Simulation summary

r2SCAN+rVV10 run on ZrCa2Se4 (Pbam), temperature: 300 K finished: median free path (heat carriers) = 7.0 nm, median speed (heat carriers) = 2.1 km/s, median lifetime (heat carriers) = 3.4 ps
DFT (r2SCAN) run on VCa2N3 (C2/c), temperature: 300 K finished: median free path (heat carriers) = 14 nm, median speed (heat carriers) = 3.4 km/s, median lifetime (heat carriers) = 3.8 ps
DFT (r2SCAN) run on rock-salt TaC (Fm-3m), temperature: 600 K finished: median free path (heat carriers) = 79 nm, median speed (heat carriers) = 2.4 km/s, median lifetime (heat carriers) = 28 ps
DFT (r2SCAN) run on CdCeAsO (P4/nmm), temperature: 300 K finished: median free path (heat carriers) = 16 nm, median speed (heat carriers) = 2.0 km/s, median lifetime (heat carriers) = 7.8 ps